Calculations on the (110) face of intermetallic SrLa₄Ag₅ (P4/mmm) (slab thickness = 5.3 Å) with DFT (PBEsol) (remark: doubtful: the cells may differ in a second way, such as a distortion that only some of them made, so their differences needn't come from the stated change) yield a surface energy γ of 0.79 J m-2.